First-principles data

Within r2SCAN + SOC, FrLiO3Pb (P2_1/m) is found to have a valence-band spin splitting Δv of 0.00 meV, a spin-splitting coefficient αVB of 0.00 eV Å, an energy separation of the spin-split conduction bands of 0.00 meV and a conduction-band spin-splitting coefficient α of 0.00 eV Å. AlCr4S8 (F-43m) was studied in r²SCAN, where its lightness in the CIE L*a*b* color space equals 63, its CIELAB a* (+ red, − green) equals -3, its yellowness (b*) equals 0.00 and its C* value in CIELAB color space equals 3. Within r²SCAN, ErNi4Au (F-43m) is found to have a formation energy of -0.4 eV per atom. Within r²SCAN, HfN3Zr5 (Cmmm) is found to have an interband imaginary permittivity ε″ at 0.5 eV of 22, an interband imaginary permittivity ε″ at 0.75 eV of 26, an interband imaginary permittivity ε″ at 1 eV of 25, an interband imaginary permittivity ε″ at 1.25 eV of 21, an interband imaginary permittivity ε″ at 1.5 eV of 16 and an interband imaginary permittivity ε″ at 2 eV of 14. Rb3Sb3Sn (Cm) was studied in r2SCAN+rVV10, where its ⟨V_Bader⟩(Rb) equals 32.3 Å^3, its ⟨V_Bader⟩(Sn) equals 38.3 Å^3 and its ⟨V_Bader⟩(Sb) equals 49.2 Å^3. Ni6PdPt (P4/mmm) was studied in r²SCAN, where its formation energy equals 0.0 eV per atom. Within r²SCAN, Ca2MgO6Pt (C2/m) is found to have a DOS at the Fermi level (SOC included) of 0.37 per eV per atom and a cohesive energy including spin-orbit coupling of 4.92 eV per atom. Within r²SCAN, Al3Cu2Hf2IrZr (Amm2) is found to have an elastic stiffness constant C11 of 209 GPa, an elastic stiffness constant C12 of 117 GPa, an elastic stiffness constant C13 of 125 GPa, an elastic stiffness constant C22 of 236 GPa, an elastic stiffness constant C23 of 90.8 GPa and an elastic stiffness constant C33 of 236 GPa. Within r²SCAN, Ni4PdPt (C2/m) is found to have an elastic stiffness constant C11 of 336 GPa, an elastic stiffness constant C12 of 171 GPa, an elastic stiffness constant C13 of 113 GPa, an elastic stiffness constant C22 of 309 GPa, an elastic stiffness constant C23 of 149 GPa and an elastic stiffness constant C33 of 366 GPa. F6Fr2LuTl (Fm-3m) was studied in r2SCAN shifted to the HSE06 gap, where its photon energy hν at the 10 per micron onset of direct absorption equals 6.32 eV, its coefficient of direct absorption for 589 nm light equals 0.00 per μm and its ideal solar cell efficiency for a 0.5 μm thick absorber with direct absorption only equals 0.0 %. Rh4Ru (I4/m) was studied in r²SCAN, where its ε′(633 nm) equals -37 and its absorptive part ε2 of the complex permittivity for 633 nm light equals 37. Ru2Ta3 (P4/mmm) was studied in r²SCAN, where its cell volume per atom equals 16 Å³/atom. FeH6Li4 (Im-3m) was studied in HSE, where its computed energy gap equals 3.9 eV. Within r2SCAN+rVV10, Cu2GaSnTe4 (I-42m) is found to have a Te-5p N(EF) per eV per Te atom of 0.37. Within r²SCAN, Al2Ba3HfO8 (P-3m1) is found to have a formation energy of -3.3 eV per atom. Ba2YFeO6 (Fm-3m) was studied in r2SCAN+U, where its n(Ba 5p) per atom summed over filled states equals 5.9, its centroid of the occupied Ba 5p PDOS (E_VBM = 0) equals -10.50 eV, its n(Y 4d) per atom summed over filled states equals 1.4, its centroid of the occupied Y 4d PDOS (E_VBM = 0) equals -2.65 eV, its n(Fe 3d) per atom summed over filled states equals 5.6 and its centroid of the occupied Fe 3d PDOS (E_VBM = 0) equals -5.48 eV. V6PtGe (Pm-3) was studied in r²SCAN, where its DOS at the Fermi level (SOC included) equals 1.08 per eV per atom. CaGePtSi (Cmcm) was studied in r²SCAN, where its Ca-3d N(EF) per eV per Ca atom equals 0.28, its Pt-5d N(EF) per eV per Pt atom equals 0.25, its Ge-4s N(EF) per eV per Ge atom equals 0.055, its Ge-4p N(EF) per eV per Ge atom equals 0.32 and its Si-3p N(EF) per eV per Si atom equals 0.33. As3Be2PSi2 (C2) was studied in r²SCAN, where its B0 equals 88 GPa. K4Ti3S14 (C2/c) was studied in r²SCAN, where its band gap pressure coefficient equals -62.1 meV/GPa, its computed derivative of the band gap with respect to ln V equals 1.19 eV, its computed logarithmic volume derivative of the minimum direct bandgap equals 1.19 eV and its bulk modulus (K) equals 19.2 GPa. Within r²SCAN, Au4Ca2Mg3 (P2_1/c) is found to have an average Bader charge of Ca of 1.41 e, an average Bader charge of Mg of 1.55 e and an average Bader charge of Au of -1.87 e. Within r2SCAN+rVV10, CsErTe3Zn (Cmcm) is found to have a n(Cs 5p) per atom summed over filled states of 6.0, a centroid of the occupied Cs 5p PDOS (E_VBM = 0) of -8.62 eV, a n(Er 5d) per atom summed over filled states of 1.9, a n(Zn 3d) per atom summed over filled states of 10, a centroid of the occupied Zn 3d PDOS (E_VBM = 0) of -7.00 eV and a n(Te 5s) per atom summed over filled states of 1.8. Within r²SCAN, beryllium diphosphide (BeP2) (P2_1/c) is found to have a B0 of 87 GPa. Within r²SCAN, AuCa2Ge4Pt3 (P-4m2) is found to have an average Bader charge of Ca of 1.46 e, an average Bader charge of Pt of -1.16 e, an average Bader charge of Au of -0.69 e and an average Bader charge of Ge of 0.31 e.